amorphous SiO₂ film surface with an areal OH density of 4.1/nm², (2,4-dimethylpentadienyl)(ethylcyclopentadienyl)ruthenium adsorbed on a full inhibitor layer of bis(dimethylamino)dimethylsilane (bound by SiMe2(NMe2)2 + H* → SiC4H12N* + C2H7N; 2.1 per nm²), less one molecule per cell,, 1.45 nm² cell, gas at 10 Pa
functional: transition-state theory on optB88-vdW//r²SCAN+rVV10
remark: not checked against measurements; one patch of a glass that a learned potential made; the reference layer relaxed to a lower form; the slab has a lower form; with estimated vibrations
log10 of the fractional coverage of physisorbed or chemisorbed intact molecules in equilibrium with the gas at 250 °C, not counting reactions: -4.4